[r2SCAN on HSE06 geometries] HfO2 (Pca21), Ta on Hf's site, charge -2, spin 1/2, about C1 symmetry, nucleus: O with 2 Hf at 2.03 to 2.10 Å and 1 Ta at 2.08 Å, 2.08 Å from the atom with the most spin (remark: this charge is never the stable one; the electron may be partly the host's own): ¹⁷O quadrupole coupling constant = 2.49 MHz, ∫(ρ↑ − ρ↓) dV over the atom's Voronoi cell = 0.044 electrons
[DD-PBE0 on HSE06 geometries] α-Al2O3 (R-3c, no. 167), interstitial ruthenium, charge +1, spin 1/2, about Ci symmetry, nucleus: O with 4 Al at 1.86 to 2.06 Å and 1 Ru at 2.23 Å, 2.23 Å from the atom with the most spin, mean of 2 alike (remark: the sign means little, as η is near 1): ¹⁷O quadrupole coupling constant = 1.50 MHz
[r2SCAN on HSE06 geometries] m-ZrO2, chlorine–magnesium complex (Cl_O–Mg_Zr), charge 0, spin 1/2, on the O site with 3 Zr at a mean 2.09 Å, about C1 symmetry, nucleus: O with 3 Zr at 2.05 to 2.13 Å, 2.69 Å from the atom with the most spin (remark: this charge is never the stable one): ¹⁷O quadrupole coupling constant = -0.89 MHz, ∫(ρ↑ − ρ↓) dV over the atom's Voronoi cell = 0.041 electrons